Formula; System; Theory; Remark; Titanium–silicon distance for the 4 closest silicon neighbors [Å]; Harmonic titanium–silicon stretch constant for the 4 closest silicon atoms [eV/Å²]
silicon; titanium on a lattice site, neutral charge state; DFT-PBEsol; from a small supercell, whose images affect the defect strongly; 2.49; 7.7